Simulation summary

monoclinic GeAsTe₃ (P2₁/m, monoclinic) by r2SCAN+rVV10 → plasma energy 2.77 eV, rms band velocity at the Fermi level 4.95 ×10⁵ m/s, bulk resistivity × electron mean free path 34.2 ×10⁻¹⁶ Ω m², smallest intraband plasma frequency 1.77 eV, maximum plasma frequency 3.73 eV, product of resistivity and electron mean free path along the most favourable axis 20.0 ×10⁻¹⁶ Ω m²